crystal; method; remark; result
W(110) [Im-3m] on TiAl3(112) [I4/mmm]; r2SCAN+rVV10; -; "W_sep 4.85 J/m^2; d_min (film–substrate) 2.65 Å; contact potential 0.834 eV"
LaSn3(111) [Pm-3m] on La2O3(0001) [P-3m1]; r2SCAN+rVV10; this method failed a lab check: work of separation; W_sep 0.968 J/m^2